First-principles data

When Ba6SnPbO2 (Fm-3m) is calculated with SevenNet-0 (machine-learned potential), the longitudinal sound speed in the polycrystalline material is 3.311 km s⁻¹, the aggregate shear-wave velocity V_S is 1.656 km s⁻¹ and the elastic Debye temperature θ_D is 170.7 K.